DFT results

PET-OMat-S (machine-learned potential) predicts that V3AsP2 [Cmcm] has an incompressibility of 152 GPa.
PBEsol+D3 gives an As(S) center (site 1 of 3) in S1 Zn1 [No. 160] (substitution level 1/12) an energy of substitution of 2.98 eV.
DFT (PBE) predicts that a Pb(Al) center in Al1 C4 Nb6 Si1 [No. 187] (substitution level 1/4) has a lattice parameter a of 3.144 Å, a lattice constant c of 18.83 Å, a ⟨d⟩ from the doped site to its 12 NNs of 3.054 Å and a per-atom volume change ΔV/V_0 of 1.105 %.
DFT (r2SCAN) predicts that a Nb3 V1(100) slab [No. 51] (9.6 Å thick film) has a density of states within about 0.2 eV of the Fermi energy of 0.997 states/eV per atom.
DFT (PBEsol) predicts that a Co1 Fe4(100) slab [No. 12] (3.5 Å thick film) (remark: doubtful) has a work function of 4.74 eV.
DFT (PBEsol) predicts that Bi5 Ni6 Sb1 [No. 155] has a calculated density of 11.35 g/cm³, an average nearest-neighbor distance of 2.606 Å, a lattice parameter a of 7.047 Å, a lattice constant c of 15.50 Å, an average distance from Bi to its 6 nearest neighbors of 2.696 Å and an average distance from Sb to its 6 nearest neighbors of 2.610 Å.
DFT (PBE) gives a Ca2 Mg1 Pd1 Pt1(100) slab [No. 44] (4.3 Å thick film) a work function of 3.22 eV.
DFT (PBE) predicts that ZrAl3 [C2/m] has a density of states within about 0.4 eV of the Fermi energy of 0.266 states/eV per atom.
DFT (PBE) gives Al1 Ga4 Sb5 [No. 44] a min. optical phonon freq. at Γ (imag. as negative) of 31.89 cm⁻¹.
DFT (PBEsol) predicts that Cl substituting for Se in a sheet of MoSSe (25% Cl) (remark: doubtful: the moment doesn't fit the electron count, so bands are partly filled on this k-mesh) has a cell spin magnetic moment of 0.520 Bohr magnetons and a highest spin magnetic moment among all atomic sites of 0.149 Bohr magnetons.
PET-OMat-S (machine-learned potential) gives IrCo4 [C2/m] a shear modulus (VRH average) of 99.56 GPa, a Hill-averaged Young's modulus of 249.9 GPa, a ν (Hill average) of 0.255, a longitudinal sound speed in the polycrystalline material of 4.996 km s⁻¹, a speed of sound (shear waves, polycrystal) of 2.865 km s⁻¹ and an elastic-constant Debye temperature T_D of 417.2 K.
PET-OMat-S+D3(BJ) (machine-learned potential) gives S3 Se1 Sn2 [No. 31] a cell volume per atom of 23.5 Å³ per atom.